{"formula": "wurtzite GaN", "sg": "P63mc", "case": "Be on Ga's site next to a vacancy of N, charge +1, spin 1/2, about C3v symmetry, nucleus: Ga with 4 N at 1.94 to 1.97 Å, 5.26 Å from the atom with the most spin, mean of 3 alike", "xc": "DD-PBE0 on HSE06 geometries", "remark": "this charge is never the stable one", "nuclear quadrupole coupling constant (NQCC) of gallium-69 [MHz]": 4.77, "local spin population from Voronoi analysis [electrons]": 0.002}
{"formula": "β-Ga2O3", "sg": "C2/m", "case": "Fe_Ga-Li_Ga associate, charge +1, spin 3, on the Ga site with 4 O at a mean 1.84 Å and the Ga site with 6 O at a mean 2.00 Å, about C1 symmetry, nucleus: Ga with 4 O at 1.82 to 1.90 Å, 5.42 Å from the atom with the most spin", "xc": "DD-PBE0 on HSE06 geometries", "remark": "the sign means little, as η is near 1", "nuclear quadrupole coupling constant (NQCC) of gallium-69 [MHz]": 24.7}